{"formula": "MgCr2Te4", "sg": "Fd-3m", "xc": "DFT (r2SCAN)", "net moment [μB/atom]": 0.86}
{"formula": "CuCo₄S₈", "sg": "F4̄3m, cubic", "xc": "DFT (r2SCAN)", "density [g/cm³]": 4.49, "energy above competing phases [meV/atom]": 64, "cohesive energy [eV/atom]": 4.00, "states at Fermi level [per eV per atom]": 0.66}
{"formula": "Y3Cu2In3", "sg": "P-62m", "xc": "DFT (r2SCAN)", "net moment [μB/atom]": 0.00}
{"formula": "LiCaPb", "sg": "P6̄m2, hexagonal", "xc": "the Boltzmann equation for a metal (r2SCAN, scaled by Ziman's formula, with PBEsol's spin-orbit correction)", "phonon-limited resistivity at 77 K by Ziman's formula in r2SCAN, with any correction for spin-orbit coupling [μΩ cm]": 15.08}
{"formula": "La₅Mo₂O₁₂", "sg": "C2, monoclinic", "xc": "r2SCAN+U", "density [g/cm³]": 6.07, "energy above competing phases [meV/atom]": -3}
{"formula": "Ho₃ONSe₂", "sg": "C2/m, monoclinic", "xc": "r2SCAN+rVV10", "bulk modulus [GPa]": 86}
{"formula": "Ag₂InGaO₄", "sg": "P3̄m1, trigonal", "xc": "ensemble Monte Carlo (on r2SCAN's valleys corrected by HSE06)", "electron mobility along the field by Monte Carlo [cm²/(V s)]": 400, "mean velocity of electrons over their first 50 nm at 300 kV/cm [10⁷ cm/s]": 2.93}
{"formula": "CaTcO3", "sg": "Pnma", "case": "(010) surface", "xc": "DFT (r2SCAN)", "surface energy [J/m2]": 1.47}